Calculated properties

compound; system; functional; remark; result
CsCl-type RuAl Σ3 (112)[11̄0] symmetric tilt boundary with Mn replacing Ru; 1.15 solutes per nm² of boundary; RPBE; not checked against measurements; segregation energy from the same sort of site in bulk RuAl (negative if bound) (most stable site) -0.27 eV
[HfCl₃(OH)₃]²⁻(aq) + Cl⁻(aq) + H⁺(aq) ⇌ [HfCl₄(OH)₂]²⁻(aq) + H₂O; -; DLPNO-CCSD(T)/CBS//B3LYP-D4 plus ωB97M-V/SMD solvation with no outer waters and a literature proton hydration energy; not checked against measurements, and ωB97M-V/SMD's mean absolute error on binding constants is 8.1 log units; log10 of the equilibrium constant at 25 °C 11.0
the aqueous reaction H2O2 + Ti(OH)3(OTiF(OH)2) → TiF(OH)2(OOH) + Ti(OH)4; undissociated molecules at 1 mol/L in pure water, no explicit solvent; DLPNO-CCSD(T)/CBS//B3LYP-D4 plus ωB97M-V/SMD solvation; checked against only a few measurements; Gibbs energy of reaction at 25 °C 10.7 kJ/mol
polar orthorhombic (Pca21) ZrO₂ with Sc on 12.5% of the cation sites and F on 6.25% of the anion sites; σ = 0, Zr₂₈Sc₄O₆₀F₄ SQS (one configuration), homogeneous P reversal through P4_2/nmc; r2SCAN+rVV10; -; "mean travel of the anions relative to the cations 0.565 Å; effective charge of an anion over its travel -1.83 e"
(0001)-oriented β-Si₃N₄ covered by NH₂ and NH species at respective areal densities of 6.0 and 6.0 per nm²; "etch step (*N)2(*NH)SnF + H2O(g) → (*N)2SnF(OH)···*NH2 (H2O adding across the Sn-N back bond (to *NH); Sn in place of the reacting Si atom), lateral cell size: 1.50 nm²"; r2SCAN+rVV10; -; change in the cell's outward dipole (with the products adsorbed, from the surface before the step) -0.01 e Å
isolated neutral Mg–P diatomic system; lowest state found, V(r)/(Z_1Z_2e²/4πε_0r); scalar-relativistic r2SCAN; not checked against measurements; "screening function (0.125 Å apart) 0.447; screening function (0.15 Å apart) 0.396; screening function (0.2 Å apart) 0.311; screening function (0.25 Å apart) 0.244; screening function (0.3 Å apart) 0.195; screening function (0.35 Å apart) 0.160"
the reaction Ir(acac)(CO)2* → Ir(acac)(CO)* + CO* on Ir(111); acac: acetylacetonate; harmonic transition-state theory on RPBE//rev-vdW-DF2; -; "log10 of the forward rate constant in s⁻¹ (200 °C) 3.7; log10 of the forward rate constant in s⁻¹ (300 °C) 5.1; log10 of the forward rate constant in s⁻¹ (400 °C) 6.1; log10 of the backward rate constant in s⁻¹ (300 °C, per site at unit coverages) 1.5; log10 of the reaction probability per collision from the gas (300 °C) -5.3"
gas-phase reaction Rh(acac) + CH₄ → RhH(acac)(CH₃); acac: acetylacetonate; r2SCAN-D4//ωB97X-D3(BJ); "the same calculation in ωB97M-V missed its lab check on transition metals' reaction enthalpies; a ground state's spin is unsure"; reaction enthalpy at 298 K -75.0 kJ/mol